First-principles data

crystal & space group & method & K$_{0}$ [GPa] & observed \\
\hline
NaCl-type SrSe & - & GGA-PBEsol & 45 & bulk modulus = 43 GPa (NaCl type, mean cation polyhedral modulus, equals crystal's by symmetry) \\
InGaAl2AsSb3 & Pm & GGA-PBEsol & 53 & - \\